Calculated properties

With DFT-PBE, we obtain for the (001) facet of cubic Li (Fm3̄m) (4.3 Å slab) a density of states within about 0.2 eV of the Fermi energy of 0.619 states/eV per atom. Calculations on the (110) facet of chalcopyrite AgInTe₂ (6.7 Å slab) with DFT (LDA) yield an electron affinity of 4.71 eV. Calculations on orthorhombic Hf1 N3 Ti1 Zr1 (Imm2) with DFT-r2SCAN yield a density of states within about 0.4 eV of the Fermi energy of 0.395 states/eV per atom. With DFT-PBEsol, we obtain for the (112̄0) facet of trigonal Al4 N3 P1 (P3m1) (4.9 Å slab) an ionisation energy of 5.11 eV. With DFT-PBEsol, we obtain for orthorhombic Nb1 O8 Sc2 Ta1 (C222) a density of 5.202 g cm⁻³, an average nearest-neighbor distance of 1.988 Å, a lattice parameter a of 5.551 Å, a length of lattice vector b of 10.19 Å, a c lattice constant of 5.551 Å and an avg. distance from Ta to its 6 NNs of 1.984 Å. With DFT-PBE, we obtain for As_Ge (site 4 of 4) in monoclinic Ge4 Si1 (C2/m) (1 of 24 replaced) a lattice parameter a of 7.031 Å, a length of lattice vector b of 4.048 Å, a c lattice constant of 16.62 Å, a mean dopant-site bond length (CN = 4) of 2.538 Å and a change in average atomic volume of 1.126 %. Calculations on the (001) facet of orthorhombic Cd1 Sb1 (Pbca) (4.3 Å slab) with DFT-r2SCAN yield an ionisation energy of 4.57 eV. Calculations on V_Ga⁰ in zinc-blende GaSb (F4̄3m) (periodic cell with 32 atoms) with PBEsol+D3(BJ) (remark: doubtful) yield a total magnetization of the cell of 0.008 Bohr magnetons and a maximum spin magnetic moment on a single atom of 0.000 Bohr magnetons.